Computed values

We ran HSE06 on Cs2AgBiBr6 (space group Fm-3m) (+1% biaxial strain in the (001) plane) and found that its volume per atom is 38 Å^3/atom.